Computed values

Q: What does ωB97M-V//ωB97X-D3(BJ) give for dissociative electron ionization of gaseous HNO3 to a weakly bound NO3⁺ complex plus H and 2e⁻ (parent molecule: nitric acid)?
A: The thermochemical threshold energy at 0 K is 15.93 eV.

Q: What does ωB97M-V//ωB97X-D3(BJ) give for the gas-phase dissociative electron attachment e⁻ + C3H6 → allyl⁻ + H (parent molecule: propene, allyl: allyl radical) (remark: not checked against measurements)?
A: The thermochemical threshold energy at 0 K is 3.21 eV.

Q: What does ωB97M-V//ωB97X-D3(BJ) give for the gas-phase ion-pair formation e⁻ + CF3CF2CHF2 → CF3CF2CHF⁺ + F⁻ + e⁻ (parent molecule: 1,1,1,2,2,3,3-heptafluoropropane) (remark: not checked against measurements)?
A: The thermochemical threshold energy at 0 K is 11.13 eV.

Q: What does r2SCAN-D4//ωB97X-D3(BJ) give for F-atom loss on electron ionization of gaseous AsOF (products: AsO⁺ + F + 2 e⁻) (remark: not checked against measurements)?
A: The thermochemical threshold energy at 0 K is 13.36 eV.

Task: estimate the B2GP-PLYP-D3(BJ)//ωB97X-D3(BJ) result for the gas-phase dissociative ionization e⁻ + AlH(SiMe3) → AlH⁺ + SiMe3 + 2 e⁻ (remark: not checked against measurements).
Answer: thermochemical threshold energy at 0 K 9.64 eV

Task: estimate the B2GP-PLYP-D3(BJ)//ωB97X-D3(BJ) result for the gas-phase dissociative electron attachment e⁻ + GeCl3(OtBu) → GeCl3⁻ + OtBu (remark: not checked against measurements).
Answer: thermochemical threshold energy at 0 K 0.01 eV

Task: estimate the r2SCAN-D4//ωB97X-D3(BJ) result for the gas-phase dissociative electron attachment e⁻ + (CH2SiH2)2 → C2H7Si2⁻ (SMILES [CH]1[SiH2]C[SiH2]1) + H (parent molecule: 1,3-disilacyclobutane) (remark: not checked against measurements).
Answer: thermochemical threshold energy at 0 K 2.32 eV

Q: What does r2SCAN-D4//ωB97X-D3(BJ) give for the Cl⁻ + TaH2Cl⁺ ion-pair channel of gas-phase TaH2Cl2 under electron impact (remark: not checked against measurements)?
A: The thermochemical threshold energy at 0 K is 9.25 eV.